Computed values

Crystal	Functional	Δz of Pd from the topmost clean-surface atoms (positive outward) [Å]	Pd displacement from the ideal lattice site [Å]	Shortest d(Pd–Al) [Å]	Partial charge on Pd from Bader analysis [e]	Largest host-lattice atomic displacement u<sub>max</sub> [Å]
Pd in place of one Al atom 2.4 Å below the Al(111) surface	rev-vdW-DF2	-2.40	0.01	2.80	-1.57	0.07